DFT results

transition-state theory on HSE06-D3(BJ) on r2SCAN+rVV10 geometries predicts that one Ne atom on free-standing monolayer 1H-WS2 with two S vacancies, one in each face and as close as they can be (remark: not checked against measurements; bonds of the sheet break open; new bonds form within the sheet; rough, by a factor of ten or more; no tunnelling) has a log10 of the crossing frequency in s⁻¹ through a single pore from the gas at 1 bar, 25 °C of -105.6 and a log10 of the crossing frequency in s⁻¹ through a single pore from the gas at 1 bar, 400 °C of -43.2.
transition-state theory on rev-vdW-DF2 on r2SCAN+rVV10 geometries gives one He atom on free-standing graphene with a 21.8° tilt boundary of pentagons and heptagons (remark: not checked against measurements; rough, by a factor of ten or more; no tunnelling) a log10 of the crossing frequency in s⁻¹ through a single pore from the gas at 1 bar, 25 °C of -88.0 and a log10 of the crossing frequency in s⁻¹ through a single pore from the gas at 1 bar, 400 °C of -35.4.
transition-state theory on r2SCAN+rVV10 gives one Ar atom on free-standing monolayer h-BN with a six-atom hole (one ring) whose 6 rim atoms each carry one H (remark: not checked against measurements; rough, by a factor of ten or more; no tunnelling) a log10 of the crossing frequency in s⁻¹ through a single pore from the gas at 1 bar, 25 °C of -22.1, a log10 of the pre-exponential factor in s⁻¹ for permeation per pore from the gas at 1 bar and 25 °C of 5.8, a log10 of the crossing frequency in s⁻¹ through a single pore from the gas at 1 bar, 400 °C of -6.4 and a log10 of the pre-exponential factor in s⁻¹ for permeation per pore from the gas at 1 bar and 400 °C of 6.0.
transition-state theory on r2SCAN+rVV10 predicts that one Se atom on free-standing pristine hexagonal bilayer SiO2 (remark: not checked against measurements; the atom probably desorbs more easily than it passes; rough, by a factor of ten or more; no tunnelling) has a base-10 logarithm of the through-sheet barrier-crossing rate in s⁻¹ (from the landing position, 25 °C) of -5.7, a log10 of the prefactor for crossing the barrier through the sheet in s⁻¹ (from where it lands, 25 °C) of 11.2, a base-10 logarithm of the through-sheet barrier-crossing rate in s⁻¹ (from the landing position, 400 °C) of 3.7 and a log10 of the prefactor for crossing the barrier through the sheet in s⁻¹ (from where it lands, 400 °C) of 11.2.
transition-state theory on RPBE-D3(0) on r2SCAN+rVV10 geometries gives one Ne atom on free-standing graphene with a ten-atom hole (two fused rings) whose 8 rim atoms each carry one H (remark: not checked against measurements; rough, by a factor of ten or more; no tunnelling) a log10 of the crossing frequency in s⁻¹ through a single pore from the gas at 1 bar, 25 °C of 7.9 and a log10 of the crossing frequency in s⁻¹ through a single pore from the gas at 1 bar, 400 °C of 7.6.
transition-state theory on rev-vdW-DF2 on r2SCAN+rVV10 geometries gives one H2 molecule on free-standing monolayer h-BN with a four-atom hole (one N and its three neighbours) whose 6 rim atoms are replaced by O (remark: not checked against measurements; rough, by a factor of ten or more; no tunnelling) a log10 of the crossing frequency in s⁻¹ through a single pore from the gas at 1 bar, 25 °C of 0.9 and a log10 of the crossing frequency in s⁻¹ through a single pore from the gas at 1 bar, 400 °C of 4.7.
transition-state theory on rev-vdW-DF2 on r2SCAN+rVV10 geometries predicts that a free-standing graphene sheet with a six-atom vacancy (one ring), N substituted at its 6 edge sites and one CO molecule on top (remark: not checked against measurements; rough, by a factor of ten or more; no tunnelling) has a log10 of the crossing frequency in s⁻¹ through a single pore from the gas at 1 bar, 25 °C of -0.2 and a log10 of the crossing frequency in s⁻¹ through a single pore from the gas at 1 bar, 400 °C of 3.0.
transition-state theory on RPBE-D3(0) on r2SCAN+rVV10 geometries predicts that one Ne atom on free-standing monolayer 1T-HfS2 with one S vacancy in the upper face (remark: not checked against measurements; rough, by a factor of ten or more; no tunnelling) has a log10 of the crossing frequency in s⁻¹ through a single pore from the gas at 1 bar, 25 °C of -59.2 and a log10 of the crossing frequency in s⁻¹ through a single pore from the gas at 1 bar, 400 °C of -22.8.
transition-state theory on rev-vdW-DF2 on r2SCAN+rVV10 geometries predicts that one Br atom on ML h-BN (freestanding, no defects) (remark: not checked against measurements; bonds of the sheet break open; the atom probably desorbs more easily than it passes; rough, by a factor of ten or more; no tunnelling) has a base-10 logarithm of the through-sheet barrier-crossing rate in s⁻¹ (from the landing position, 25 °C) of -158.3 and a base-10 logarithm of the through-sheet barrier-crossing rate in s⁻¹ (from the landing position, 400 °C) of -63.9.
transition-state theory on HSE06-D3(BJ) on r2SCAN+rVV10 geometries gives Ar/SiO₂ (one atom on a pristine free-standing hexagonal bilayer) (remark: not checked against measurements; rough, by a factor of ten or more; no tunnelling) a log10 of the crossing frequency in s⁻¹ through a single pore from the gas at 1 bar, 25 °C of -14.7 and a log10 of the crossing frequency in s⁻¹ through a single pore from the gas at 1 bar, 400 °C of -3.2.
transition-state theory on rev-vdW-DF2 on r2SCAN+rVV10 geometries predicts that one oxygen atom on suspended defect-free graphene (remark: not checked against measurements; bonds of the sheet break open; the atom probably desorbs more easily than it passes; rough, by a factor of ten or more; no tunnelling) has a base-10 logarithm of the through-sheet barrier-crossing rate in s⁻¹ (from the landing position, 25 °C) of -74.0 and a base-10 logarithm of the through-sheet barrier-crossing rate in s⁻¹ (from the landing position, 400 °C) of -25.6.
transition-state theory on r2SCAN+rVV10 gives an isolated krypton atom on freestanding graphene with a one-ring, six-atom nanopore whose 6 rim carbons are replaced by oxygen (remark: not checked against measurements; rough, by a factor of ten or more; no tunnelling) a log10 of the crossing frequency in s⁻¹ through a single pore from the gas at 1 bar, 25 °C of -5.9, a log10 of the pre-exponential factor in s⁻¹ for permeation per pore from the gas at 1 bar and 25 °C of 5.6, a log10 of the crossing frequency in s⁻¹ through a single pore from the gas at 1 bar, 400 °C of 0.7 and a log10 of the pre-exponential factor in s⁻¹ for permeation per pore from the gas at 1 bar and 400 °C of 5.7.